First-principles data

| Crystal | Symmetry | Theory | Result |
|---|---|---|---|
| Sc2O2ICl | Pmm2 | HSE06 hybrid DFT | calculated least direct gap 3.29 eV |
| BaMg(CO3)2 | R-3 | GGA-PBEsol | calculated least direct gap 4.41 eV |
| Li2Si3O7 | Cmc21 | r2SCAN+rVV10 | calculated least direct gap 6.18 eV |
| K2MgTa2O7 | R-3m | HSE06 hybrid DFT | calculated least direct gap 5.06 eV; density 4.09 g/cm³; energy above competing phases 175 meV/atom |
| K2SeBr6 | Fm-3m | HSE06 hybrid DFT | calculated least direct gap 2.70 eV |
| Li2BeC | P3m1 | HSE06 hybrid DFT | calculated least direct gap 1.11 eV |
| GaSbO4 | Pnc2 | HSE06 hybrid DFT | calculated least direct gap 3.22 eV |
| Li2TlBO3 | Pmmn | HSE06 hybrid DFT | calculated least direct gap 3.74 eV |